Simulation summary

Crystal; System; Functional; Remark; Result
substitutional chlorine impurity (Cl_O) in an amorphous oxide of Ga and Zn in the atomic ratio 1:5; fourfold oxygen site, Zn–O bonds of 1.96, 2.00, 2.02 and 2.03 Å before substitution, ε_F at the CBM, ½Cl2 and ½O2 as references; HISS; "a learned potential made the glass; not checked against measurements; one site in one model; the ion has left its site, so it's more like an interstitial near a neutral vacancy"; E_form, charge state -1 3.29 eV
surface-bound Co(CH3N(CH3)CH2CHN(CH3)CH3)Cl2 on CoSi2(111) with silicon termination; -; optB88-vdW//rev-vdW-DF2; "the same calculation in rev-vdW-DF2 missed its lab check; a bond is so stretched that an adsorbate may be little more than its pieces; some starts fell apart, so it may be short-lived"; formation energy referenced to solid Co and gas-phase CH4, NH3, HCl and H2 2.75 eV
cyclo[CH2CH2CH2CH2CH] adsorbed on Al/Co-terminated CoAl(110); -; r2SCAN+rVV10//rev-vdW-DF2; "the same calculation in rev-vdW-DF2 missed its lab check; the slab's lower magnetic state isn't used"; formation energy ΔE_f with respect to gaseous CH4 and H2 3.85 eV
N2 interstitial in amorphous In-Ga oxide with a cation ratio of In:Ga = 1:2; site: beside a void, form at q = 0: N2 molecule, metal bonds: In at 2.56 Å on the first N, none on the second N, E_C − E_F = 0 eV, reference: N2(g); HISS; "a learned potential made the glass; not checked against measurements; without dispersion; one site in one model"; E_form, charge state 0 1.80 eV
peroxide-type STH defect (q = +2) in a-InGaZnO (In/Ga/Zn = 4/1/1); averaged over sites at the valence band maximum, Fermi level at the CBM, relative to the defect-free film; HISS; "a learned potential made the glass; not checked against measurements, and a related check on crystals missed"; E_form, charge state +2 3.40 eV
Cl_O in low-density a-InGaZnO4 (5.24 g/cm³); averaged over sites, Fermi level at E_C, chemical potentials from ½Cl2 and ½O2; r²SCAN; "a learned potential made the glass; not checked against measurements"; E_form, charge state +1 1.24 eV
N_O in amorphous In-Ga-Zn-O (In:Ga:Zn = 1:2:1); O site, pre-defect bonds to Ga of 1.88/1.93/1.98 Å, E_F = E_C, vs. ½N2 and ½O2; r²SCAN; "a learned potential made the glass; not checked against measurements, and a related check on crystals missed; one site in one model"; E_form, charge state +1 5.12 eV
RuCl2(CO)2 on Cl-precovered Ru(0001) (5.9 Cl/nm²); periodic surface cell of 1.02 square nanometres; rev-vdW-DF2; this method missed its lab check on clean surfaces; "formation energy referenced to solid Ru and gas-phase CH4, H2O, HCl and H2 2.26 eV; ΔE_ads relative to the clean surface (positive = weaker adsorption) 2.44 eV"